Mg2V2O7 in C2/m, (132) surface | r²SCAN | specific surface energy 0.80 J m-2
Sn$_{4}$In$_{2}$CuCo in C2/m | r²SCAN | volume 21.4 Å^3/atom
HgCu$_{3}$Na$_{7}$P$_{4}$ in P1 | r²SCAN | magnetic moment per atom 0.00 μB per atom
Y$_{2}$NaOF$_{5}$ in I-4m2, (001) surface plane | r²SCAN | valence band maximum below the vacuum level 4.95 eV